Computed values

When polar orthorhombic (Pca21) Hf0.5Zr0.5O2 with Y on 6.25% of the cation sites and P on 6.25% of the cation sites (stress-free, one quasi-random Hf14Zr14Y2P2O64 cell) is calculated with r2SCAN+rVV10, the mean Born effective charge of Y is 4.00 e, the mean Born effective charge of Hf is 5.19 e, the mean Born effective charge of Zr is 5.29 e, the mean Born effective charge of P is 4.04 e and the mean Born effective charge of O is -2.54 e.

When a Ga atom (bonded to 4 O; 3.72 Å from the defect) at an O vacancy holding one H (charge +1; as H on metal; the missing O was bonded to 1 Ga and 2 Zn; nearest metals Ga at 1.8 Å, Zn at 2.1 Å, Zn at 2.8 Å, Zn at 3.2 Å and Zn at 3.3 Å) in amorphous In-Ga-Zn oxide (In:Ga:Zn = 1:1:4) is calculated with r²SCAN (remark: not checked against measurements; a learned potential made the glass; without the cell's charged background, about 0.2 eV higher per unit of positive charge; with the core hole its sign may differ), the initial-state Ga 1s binding-energy shift (relative to its element's mean in the defect-free film) is 0.50 eV and the initial-state Ga 1s binding-energy shift (relative to the same atom without the defect) is 0.33 eV.

We ran DD-r2SCAN on an Au substitutional on Ge in rutile germanium dioxide (space group P4_2/mnm) (most stable configuration of each charge state) (remark: the supercell may bias an open shell's anisotropy; not checked against measurements) and found that its slope of the formation energy with tensile biaxial strain in the (001) plane (charge 0) is -221 meV/% and its slope of the formation energy with tensile strain under uniaxial stress along [100] (charge 0) is -58 meV/%.

When a Zn atom (bonded to 4 O; 2.85 Å from the defect) at an O vacancy holding two H (charge +2; as one H on metal and a hydroxyl; the missing O was bonded to 1 In, 1 Ga and 2 Zn; nearest metals Zn at 2.0 Å, Zn at 2.0 Å, In at 2.2 Å, Ga at 2.4 Å and Zn at 3.4 Å) in amorphous In-Ga-Zn oxide (In:Ga:Zn = 1:1:2) is calculated with LAK on r2SCAN geometries (remark: such values missed their lab check; a learned potential made the glass), the quadrupole coupling C_Q of ⁶⁷Zn is 31.3 MHz.

When interstitial K in wurtzite BeO (space group P63mc) is calculated with DD-RSH-CAM (remark: the guest may have taken a host atom's site; this charge state isn't settled), the distance from the K atom to its nearest neighbour, O (charge -3) is 2.14 Å and the distance from the K atom to its nearest neighbour, O (charge -4) is 2.16 Å.

When the dissociative step H2* → 2 H* on the Ru(10-15) slab precovered to 1.8 dmpd nm⁻² (1.69 nm² cell, dmpd: 2,4-dimethylpentadienyl) is calculated with r2SCAN+rVV10//rev-vdW-DF2 (remark: the same calculation in rev-vdW-DF2 missed its lab check on clean surfaces' barriers; the clean surface's cell may differ in width; the top lies below the separated reactants or products), the energy of the transition state less that on the clean surface, both relative to the gas is -0.02 eV.

We ran r2SCAN with semicore states on an O atom (bonded to 1 In and 3 Ga at 1.90 to 2.20 Å) in indium gallium oxide (amorphous, 1 In per 5 Ga) (pristine structure from quench run 7) (remark: such values missed their lab check; a learned potential made the glass) and found that its quadrupole coupling C_Q of ¹⁷O is 3.15 MHz.

When Mg on In's site in bixbyite In2O3 (space group Ia-3) (on the 24d site with 6 O neighbours at a mean 2.19 Å) is calculated with DD-RSH-CAM (remark: the host's gap may be too wide; this method missed its lab check), the transition level above valence band (+2/+1) is 1.11 eV, the transition level below conduction band (+2/+1) is 2.57 eV, the transition level above valence band (+1/-1) is 2.08 eV and the transition level below conduction band (+1/-1) is 1.60 eV.